Simulation summary

Crystal & Space group & Case & Theory & Remark & E$_{a}$ = E$_{f}$ + E$_{m}$ for diffusion by the Ru interstitial mechanism at 300 °C, effective value [eV] & E$_{a}$ = E$_{f}$ + E$_{m}$ for diffusion by the Si interstitial mechanism at 300 °C, effective value [eV] \\
\hline
ruthenium monosilicide & Pm$\bar{3}$m & Si excess of 0.2 at.% & RPBE + dilute-defect thermodynamics & the same calculation in r2SCAN missed its lab check on diffusion in compounds; a lower path may exist & 8.69 & 5.28 \\